With r2SCAN+rVV10, we obtain for Nb₅WPtAl (Pmm2) (remark: doubtful: it includes the strain energy of another functional's geometry) an energy relative to the composition-weighted average of W₆PtAl and Nb₆PtAl in their Pm-3 forms of 27.80 meV atom⁻¹.
With HISS, we obtain for Ba₂TiS₃Se (010) (Immm) (slab thickness = 12.2 Å) a calculated E_g of 1.08 eV.
Calculations on Zr₂Co₂Al (010) (Immm) (slab thickness = 15.6 Å) with DFT-r2SCAN yield a specific surface energy of 2.19 J/m2.
Calculations on the (100) surface of Hf2B3 (Cmcm) (6.9 Å film) with optPBE-vdW yield a calculated E_g of 0.00 eV.
Calculations on Ba₄Sr₂Ca₃ (010) (C2/m) (slab thickness = 9.3 Å) with HISS yield an electron work function of 2.46 eV.
With DFT-r2SCAN, we obtain for BeAg₂SiTe₄ (I-4) a cell length a of 6.260 Å and a lattice constant c of 11.46 Å.
With r2SCAN+rVV10, we obtain for I_{S} in CuHfNS (R-3m) (1 out of 8) a ΔE_sub of 2.25 eV.
With DFT-PBEsol, we obtain for YZnGa₅ (P4/mmm) a density of states within about 0.4 eV of the Fermi energy of 0.344 states/eV per atom.
With r2SCAN+D3(BJ), we obtain for ordered Rb₀.₅K₀.₅SbS₂ (100) (C2) (slab thickness = 7.6 Å) an electron affinity (EA) of 2.16 eV.
With DFT-PBEsol, we obtain for K₅H₄F (100) (Immm) (slab thickness = 7.8 Å) a calculated min. direct gap of 2.872 eV.
Calculations on Ni8In2P (P4/mmm) with DFT-r2SCAN yield a density of states within about 0.4 eV of the Fermi energy of 0.781 states/eV per atom.
With WC, we obtain for Pb₃S₂Se (P2₁/m) a calculated E_g of 0.31 eV.